r2SCAN on HSE06 geometries run on alpha-quartz silica (P3221), N(O)-N(O) associate, charge -1, spin 1/2, about C1 symmetry, nucleus: O with 2 Si at 1.59 to 1.65 Å, 2.73 Å from the atom with the most spin (remark: HSE06, which gave the structure, may spread the hole too far) finished: ¹⁷O NQCC = -4.73 MHz, atomic spin population (Voronoi partitioning) = 0.005 electrons
rev-vdW-DF2 run on clean Si0.5Ge0.5(001)-2×1, band of the Si-H stretch of SiH3 bonded to Si (one mode per cell) at the reacting site after the step SiH4(g) → SiH3* + H* (at the two atoms of one dimer (bare Si and bare Si)), 2.5 nm² per periodic cell (remark: the product may have lower forms) finished: mean internuclear distance r of the bonds taking part in the stretch = 1.498 Å
r2SCAN + Boltzmann transport with a constant mean free path run on C15 LaNi2 (Fd-3m), at the r2SCAN equilibrium geometry (remark: not checked against measurements) finished: three-axis average of the transverse orbital MR at a field-mean free path product of 100 T nm = 0.53 %, three-axis average of the transverse orbital MR at a field-mean free path product of 1000 T nm = 33 %, relative resistivity change from orbital motion in a longitudinal magnetic field, averaged over three axes at Bℓ = 100 T nm = 0.11 %, relative resistivity change from orbital motion in a longitudinal magnetic field, averaged over three axes at Bℓ = 1000 T nm = 3.3 %
r2SCAN with semicore states run on amorphous In-Ga-Zn-O (In:Ga:Zn = 5:1:6), Zn atom (bonded to 4 O at 1.93 to 2.02 Å), sample 3, generated by quenching, no defect introduced (remark: such values missed their lab check; a learned potential made the glass) finished: C_Q(⁶⁷Zn) = 15.5 MHz
HSE06 run on WAlB (Cmcm) (remark: not checked against measurements) finished: ballistic-limit conductance per cross-sectional area, current crossing the (001) plane = 0.300 ×10¹⁵ S/m², ballistic-limit conductance per cross-sectional area, current crossing the (100) plane = 0.427 ×10¹⁵ S/m², ballistic-limit conductance per cross-sectional area, current crossing the (010) plane = 0.172 ×10¹⁵ S/m², ballistic-limit conductance per cross-sectional area, current crossing the (110) plane = 0.418 ×10¹⁵ S/m², ballistic-limit conductance per cross-sectional area, current crossing the (101) plane = 0.362 ×10¹⁵ S/m², ballistic-limit conductance per cross-sectional area, current crossing the (011) plane = 0.295 ×10¹⁵ S/m²
ωB97M-V//ωB97X-D3(BJ) run on the gas-phase dissociation SnF2Cl → SnF2 + Cl (remark: not checked against measurements) finished: BDE at 0 K = 1.56 eV
RPBE run on the Σ67 (337)[1-10] symmetric tilt grain boundary in fcc Au (remark: not checked against measurements; a lower structure may exist; the work of separation may be too high; may not be converged; may depend on the cell's size) finished: W_sep (work of separation) = 1.03 J/m²
r²SCAN run on amorphous In-Zn oxide (In:Zn = 1:3), H atom (neighbours Zn at 1.62 Å (which has 4 O), In at 1.96 Å (5 O); nearest O at 2.60 and 2.70 Å; H at 2.18 Å) at an O vacancy holding two H (charge 0; as two H on metals; the missing O was bonded to 1 In and 3 Zn; nearest metals Zn at 2.1 Å, Zn at 2.1 Å, Zn at 2.3 Å, In at 2.3 Å and Zn at 3.2 Å) (remark: such values missed their lab check, which had only other elements; a learned potential made the glass) finished: ²H quadrupolar coupling constant (C_Q) = 0.059 MHz, quadrupole asymmetry parameter η = 0.47
r2SCAN+rVV10//rev-vdW-DF2 run on SiH2N(CH3)2* dissociation into N(CH3)2* and SiH2* on Mo(321) (remark: the same calculation in rev-vdW-DF2 missed its lab check) finished: energy barrier for the surface reaction from the adsorbed initial state = 0.40 eV
LAK on r2SCAN geometries run on low-density amorphous InGaZnO4 (5.24 g/cm³), O atom (bonded to 1 Ga and 2 Zn; 3.01 Å from the defect) at an O vacancy holding one H (charge -1; as H on metal; the missing O was bonded to 2 Ga and 1 Zn; nearest metals Ga at 1.8 Å, Ga at 1.9 Å, Zn at 2.4 Å, Zn at 3.1 Å and Zn at 3.3 Å) (remark: such values missed their lab check; a learned potential made the glass; metals trap two of the electrons, and in HSE06 such forms are almost never as stable as charge +1) finished: ¹⁷O quadrupolar coupling constant C_Q = 2.61 MHz
B3LYP-D4/C-PCM with no outer waters run on aqueous [HfCl2(OH)3(H2O)]⁻, octahedral, singlet finished: shortest bonded Hf–Cl distance = 2.576 Å, Hf–Cl bond length (max) = 2.591 Å, length of the shortest Hf–OH bond = 2.012 Å, longest Hf–OH bond length = 2.022 Å, Hf–O distance to the aqua ligand = 2.340 Å
r2SCAN-D4//PBE0-D3(BJ) run on gas-phase reaction SbF2 → SbF + F finished: bond-breaking enthalpy at 298 K = 444.2 kJ mol⁻¹
r²SCAN run on monoclinic HfO2 (P21/c), Te on O's site, on the O site with 3 Hf neighbours at a mean 2.08 Å, net spin 1 μB at charge +1 and 0 μB at charge 0 (remark: it has rearranged away from the named sites; one charge is never the lowest (negative U); such values missed their lab check) finished: free-to-bound emission linewidth at 0 K (electron capture in charge state +1) = 0.48 eV
r2SCAN with semicore states run on amorphous Ga2O3, Ga atom (bonded to 4 O at 1.81 to 1.86 Å) (the higher in coupling of 2 such), defect-free, quenched sample 4 (remark: such values missed their lab check; a learned potential made the glass) finished: ⁷¹Ga C_Q = 10.8 MHz
ωB97M-V//ωB97X-D3(BJ) run on gaseous SiFClBrI, name: bromochlorofluoroiodosilane (remark: not checked against measurements) finished: adiabatic electron affinity Eea = 1.24 eV, vertical detachment energy (VDE) of the anion = 2.78 eV
ωB97X-D3(BJ) run on gaseous InBr3(C2H4), name: tribromo(ethylene)indium finished: charge on the In atom from Hirshfeld population analysis (HPA) = 0.49 e, Hirshfeld charge on each Br atom = -0.22 e, net Hirshfeld charge on the ethylene ligand = 0.17 e